DFT results

1. Cu (Fm-3m, No. 225), cleavage through a sheet of Al on Cu sites in the (111) plane, Γ_Al = 6.03 nm⁻² (1 per 3 primitive 2D cells), cell charge q = 0, cleaved between atomic planes spaced by 2.06 Å: r2SCAN+rVV10 on r2SCAN geometries (remark: not checked against measurements) change in rigid work of separation per Al atom relative to the pure crystal -0.29 eV, maximum traction under rigid separation (estimated at the r2SCAN peak-traction opening) 23.0 GPa, peak traction change Δσ_max/σ_max,0 relative to the pure crystal (estimated at the r²SCAN peak opening) -4.5 %